Calculated properties

Q: What does DFT (PBEsol) give for lead tin cadmium sulfide (PbSnCdS₃) (space group I4mm)?
A: The unit-cell parameter a is 4.068 Å, the lattice constant c is 16.95 Å, the crystal density is 6.328 g/cm3 and the average nearest-neighbor distance is 2.650 Å.